Computed values

the gold scandium sulfide AuScS2 [R-3m] was studied in phonons at Γ and the response to a field (r²SCAN), where its total (electronic + ionic) dielectric constant passed to AMSET equals 12.1 and its ħω_po equals 41 meV. InGeTe3 [R-3] (temperature: 900, bands: hse06, carriers: electrons, doping: 19) was studied in phonons at Γ and the response to a field (r²SCAN+rVV10), where its total (electronic + ionic) dielectric constant passed to AMSET equals 17.9 and its ħω_po equals 16 meV. Within phonons at Γ and the response to a field (r²SCAN+U), the titanium tin oxide TiSnO4 [P-421m] (temperature: 900, bands: hse06, carriers: holes, doping: 19) is found to have a total (electronic + ionic) dielectric constant passed to AMSET of 50.2 and a ħω_po of 80 meV. Within phonons at Γ and the response to a field (r²SCAN), the mercury beryllium selenide HgBeSe2 [I-42d] (temperature: 600, bands: hse06, carriers: holes, doping: 19) is found to have a total (electronic + ionic) dielectric constant passed to AMSET of 15.5 and a ħω_po of 16 meV. Within phonons at Γ and the response to a field (r²SCAN), Zn2SiS4 [I-42m] is found to have a total (electronic + ionic) dielectric constant passed to AMSET of 8.0 and a ħω_po of 37 meV.